Calculated properties

Q: What does DFT (r2SCAN) give for the (150) surface of SrCoGe2 (Cmcm)?
A: The work function Φ is 3.38 eV.

Q: What does hybrid DFT (HSE06) give for Ca$_{3}$IrN (Cmcm)?
A: The calculated VBM–CBM gap is 0.00 eV.

Task: estimate the DFT (r2SCAN) result for Hf$_{2}$S (P6$_{3}$/mmc).
Answer: ΔH$_{f}$ -1.17 eV per atom

Task: estimate the r²SCAN+rVV10 result for AuVO$_{4}$ (P2$_{1}$/m).
Answer: modulus of rigidity (G) 16 GPa and elastic modulus 42 GPa

Task: estimate the TASK result for Si$_{5}$B$_{11}$C$_{5}$P$_{11}$ (Pmm2).
Answer: calculated TASK lowest direct band gap minus fundamental band gap 0.12 eV

Q: What does r²SCAN+rVV10 give for the (102) surface plane of YCuAs$_{2}$ (P4/nmm)?
A: The work function Φ is 4.03 eV.

Q: What does r²SCAN+rVV10 give for the (001) surface of NiIrGe2 (P21/c) (no spin) (remark: perhaps lowered by a distortion)?
A: The surface energy per unit area is 1.82 J m-2.

Q: What does r²SCAN+rVV10 give for the (101) surface of Cs2NbI4F2 (I4/mmm)?
A: The surface energy per unit area is 0.10 J m-2.

Task: estimate the DFT (r2SCAN) result for the (0001) surface plane of Pt$_{2}$Ti$_{13}$N$_{12}$ (R$\bar{3}$m).
Answer: surface energy per unit area 1.14 J m-2

Task: estimate the the study of adsorption in BEEF-vdW (on RPBE's structures) result for the (110) surface of Heusler YAu2In (Fm-3m).
Answer: BEEF-vdW ensemble uncertainty in the H adsorption energy 0.13 eV, BEEF-vdW ensemble uncertainty in the S adsorption energy 0.24 eV and spread of the difference between the H* and S* binding energies across the BEEF-vdW ensemble 0.19 eV

Q: What does r²SCAN+U give for FeScSi$_{2}$O$_{7}$ (C2)?
A: The bulk elastic modulus is 176 GPa.

Q: What does r²SCAN+rVV10 give for the (0001) surface plane of Sb$_{2}$TeSe$_{2}$ (R$\bar{3}$m)?
A: The surface energy per unit area is 0.16 J m-2.

Task: estimate the r²SCAN+U result for K$_{2}$Ba(VO)$_{2}$(P$_{2}$O$_{7}$)$_{2}$ (Cm).
Answer: theoretical specific capacity for lithium insertion 38 mAh/g

Task: estimate the DFT (r2SCAN) result for Ta$_{3}$VO (Cm).
Answer: bulk elastic modulus 220 GPa

Task: estimate the r²SCAN+rVV10 result for KSc$_{4}$Zr$_{4}$Nb$_{2}$C$_{9}$F$_{2}$ (R3m).
Answer: mass density 5.36 g cm⁻³, E$_{compound}$ − E$_{competing}$ phases 37 meV atom⁻¹ and density of states at the Fermi level 0.12 per eV per atom

Task: estimate the r²SCAN+rVV10 result for the (0001) surface plane of Na$_{2}$Sr$_{3}$LaCuZn$_{4}$GeSi$_{4}$ (R3m).
Answer: surface energy per unit area 0.24 J m-2

Task: estimate the RPBE result for Mn$_{3}$AlC (Pm$\bar{3}$m) (compare: mixture).
Answer: V$_{0}$ (RPBE) 11.41 Å³/atom, RPBE formation energy -0.161 eV per atom and maximum local magnetic moment (RPBE) 1.61 Bohr magnetons

Task: estimate the RPA, on RPBE's structures result for the (100) surface plane of B20 CoGe (sites: 2).
Answer: RPA adsorption energy of CO -1.54 eV

Task: estimate the GW (G₀W₀@r²SCAN) result for chalcopyrite MgSiP$_{2}$ (I$\bar{4}$2d).
Answer: calculated VBM–CBM gap 2.34 eV
Experimentally, it has a band gap of 2.03 eV (chalcopyrite, 298 K, pseudodirect, E perpendicular to c, photoconductivity).

Task: estimate the DFT (r2SCAN) result for Ti$_{2}$Mo$_{2}$ZnC$_{3}$ (P6$_{3}$/mmc).
Answer: calculated VBM–CBM gap 0.00 eV

Task: estimate the DFT (r2SCAN) result for W$_{2}$FeNiB$_{2}$ (Pmn2$_{1}$).
Answer: bulk elastic modulus 310 GPa

Q: What does DFT (r2SCAN) give for Ni9Rh3SnSb8Te7 (P3m1)?
A: The mass density is 7.99 g cm⁻³, the E$_{compound}$ − E$_{competing}$ phases is 51 meV atom⁻¹, the cohesive energy E$_{c}$ is 3.77 eV per atom and the density of states at the Fermi level is 0.38 per eV per atom.

Task: estimate the DFT (r2SCAN) result for Ta$_{2}$O$_{5}$ (I$\bar{4}$m2).
Answer: modulus of rigidity (G) 71 GPa and elastic modulus 190 GPa
In experiments on Ta2O5 (amorphous), the Young's modulus is 140 GPa (film). In experiments on Ta2O5 (phase not stated), the shear modulus is 58 GPa (effective C44 of textured sputtered film, surface acoustic waves).

Q: What does DFT (r2SCAN) give for Zn$_{2}$AlAsSe$_{2}$ (Imm2)?
A: The mean atomic volume is 22.8 Å³/atom.